Calculations on CaAl2Te4 (I422) with AM05 yield a calculated energy band gap of 1.4 eV. With PBEsol, we obtain for Ga4Al3As7 (R3) (pressure: 2 GPa) a calculated energy band gap of 1.3 eV. With r²SCAN+rVV10, we obtain for VTe2 (P-6m2) (ferromagnetic configuration) a calculated energy band gap of 0.2 eV. Calculations on In3BP4 (Imm2) (-2.4% biaxial strain in the (001) plane) with PBEsol yield a calculated energy band gap of 0.0 eV. With HSE06, we obtain for Rh5Ag (Cmmm) a calculated energy band gap of 0.0 eV. Calculations on TaNb2W3Al2 (C2) (in the TaMo2W3Al2 lattice) with r²SCAN+rVV10 yield a calculated energy band gap of 0.0 eV. With rev-vdW-DF2, we obtain for Au2CuSn (Fm-3m) (at 6 GPa) a calculated energy band gap of 0.0 eV. With r²SCAN+rVV10, we obtain for C38H22 (P21/c) (pressure: 2 GPa) a calculated energy band gap of 1.4 eV. Calculations on Co4PdPt3 (Cm) (+0.75% shear strain between [100] and [010]) with r2SCAN yield a calculated energy band gap of 0.0 eV. With mTASK, we obtain for Cs2BaSrTe2F2 (P4mm) (pressure: 4.5 GPa) a calculated energy band gap of 2.8 eV. With HSE06, we obtain for Pb3Mg2Se5 (R-3m) a calculated energy band gap of 0.7 eV. With rVV10, we obtain for CTe2 (Pbcn) (+2.4% biaxial strain in the (001) plane, other dimensions held) a calculated energy band gap of 0.8 eV. With DSH, we obtain for BaAuAlF6 (P312) (pressure: 1.5 GPa) a calculated energy band gap of 6.4 eV. Calculations on AuSbO2 (R-3m) with WC yield a calculated energy band gap of 0.0 eV. With TPSSh, we obtain for MgAg2SnSe4 (I-42m) (+0.75% biaxial strain in the (110) plane) a calculated energy band gap of 0.9 eV. Calculations on HoCo3Cu2 (P6/mmm) with PBEsol yield a calculated energy band gap of 0.0 eV. Calculations on In2Te3 (Imm2) with LDA yield a calculated energy band gap of 0.0 eV. In the lab, In2Te3 (sphalerite, high-temperature, F-43m) shows a band gap of 1.0 eV (298 K, approximate). With HSE06, we obtain for LuBr3 (P63/m) a calculated energy band gap of 4.5 eV. With HSE06, we obtain for Li3ScAs2 (P-3m1) a calculated energy band gap of 0.3 eV. Calculations on PdAuAl2 (P-3m1) with LDA yield a calculated energy band gap of 0.0 eV. Calculations on S (C2/c) (shear strain of +4.5% between the [010] and [001] directions) with DD-RSH-CAM yield a calculated energy band gap of 3.4 eV. Experimentally, unstrained S (native sulfur, Fddd) has a band gap of 2.6 eV (approximate). Calculations on MgZn5Se6 (R3) (in the MgCd5Se6 lattice) with PBEsol yield a calculated energy band gap of 0.7 eV. With r²SCAN+SOC, we obtain for SrAg3Al2 (P6/mmm) a calculated energy band gap of 0.0 eV. Calculations on MgNiSn2O6 (R3) (spin polarisation off) with HSE06 yield a calculated energy band gap of 0.0 eV.